Calculated properties

With r²SCAN+rVV10, we obtain for HNMe2 adsorbed on a free monolayer of WS2 (coverage 0.72 per nm², intact) a closest nonbonded contact between adsorbate N and surface S of 3.17 Å.